Calculated properties

La3GaSi (P21/m) | DFT (r2SCAN) | La 5d electron count per atom (filled states): 2.2 | occupied La 5d band center relative to the Fermi level: -1.54 eV | La 4f electron count per atom (filled states): 0.1 | occupied La 4f band center relative to the Fermi level: -1.08 eV | Ga 4s electron count per atom (filled states): 1.2 | occupied Ga 4s band center relative to the Fermi level: -5.88 eV
In4Pd2YSr (Amm2, orthorhombic) | DFT (r2SCAN) | Y 4d electron count per atom (filled states): 1.9 | occupied Y 4d band center relative to the Fermi level: -2.29 eV | Pd 4d electron count per atom (filled states): 9.4 | occupied Pd 4d band center relative to the Fermi level: -3.29 eV | In 5s electron count per atom (filled states): 1.2 | occupied In 5s band center relative to the Fermi level: -5.82 eV